Simulation summary

the lead titanium technetium oxide Pb2TiTcO6 (space group Pc, #7) was studied in a switching path (energies and Berry phases in r²SCAN), where its ideal polarisation reversal field equals 3.1 MV/cm.